[HSE06] monoclinic tetraboron carbide (No. 8), Mo interstitial defect (Mo_i): shortest Mo–B bond length, q = +2 = 1.93 Å, shortest Mo–B bond length, q = +1 = 1.95 Å, shortest Mo–B bond length, q = 0 = 1.95 Å, shortest Mo–B bond length, q = -1 = 1.97 Å, shortest Mo–B bond length, q = -2 = 1.96 Å